Simulation summary

BEEF-vdW gives Zr5CdPb3 (space group P63/mcm) a ΔH$_{f}$ of -0.19 eV per atom.
PET-OMat-S (machine-learned potential) gives MgNbPt$_{2}$ (space group P4/mmm) a ΔH$_{f}$ of -0.73 eV per atom.
DFT-r2SCAN gives Zn4Hg4TeSSe6 (space group Pm) a ΔH$_{f}$ of -0.49 eV per atom.
MACE-MPA-0 (machine-learned potential) predicts that Mg2Zn4S5Se (space group P1) has a ΔH$_{f}$ of -0.99 eV per atom.
r2SCAN+D3(BJ)-ATM+SOC predicts that Sn2Se3Te (space group Pm) (remark: doubtful: it includes the strain energy of another functional's geometry) has a ΔH$_{f}$ of -0.34 eV per atom.
DFT-PBEsol gives Al$_{3}$Ge$_{2}$La$_{2}$LuNi (space group Amm2) a ΔH$_{f}$ of -0.70 eV per atom.
DFT-PBEsol predicts that Fe$_{2}$Ni$_{4}$Pt (space group Cm) has a ΔH$_{f}$ of -0.06 eV per atom.
DFT (LDA) predicts that Cd$_{3}$GaInO$_{6}$ (space group R3m) (remark: doubtful: it includes the strain energy of another functional's geometry) has a ΔH$_{f}$ of -1.47 eV per atom.
MS0 predicts that In$_{2}$Mg$_{7}$ (space group P$\bar{3}$1m) (remark: doubtful: it includes the strain energy of another functional's geometry) has a ΔH$_{f}$ of -0.07 eV per atom.
SevenNet-0 (machine-learned potential) gives C$_{2}$Ga$_{2}$TaV$_{3}$ (space group P3m1) a ΔH$_{f}$ of -0.54 eV per atom.
DFT-r2SCAN predicts that Ge$_{2}$Ni$_{2}$Pd$_{4}$Si (space group Amm2) has a ΔH$_{f}$ of -0.52 eV per atom.
r2SCAN+rVV10 predicts that CoNiRu (space group I4mm) (remark: doubtful: it includes the strain energy of another functional's geometry) has a ΔH$_{f}$ of 0.17 eV per atom.
DFT-PBEsol gives SrAu2SnSeS3 (space group P1) a ΔH$_{f}$ of -0.68 eV per atom.
DFT-PBEsol gives BiK$_{6}$Na$_{6}$Sb$_{3}$ (space group Cm) a ΔH$_{f}$ of -0.41 eV per atom.
SevenNet-l3i5 (machine-learned potential) predicts that GaGeSb (space group R-3m) has a ΔH$_{f}$ of -0.05 eV per atom.
DFT-PBEsol predicts that Mg3AuZn2 (space group P4/mmm) has a ΔH$_{f}$ of -0.25 eV per atom.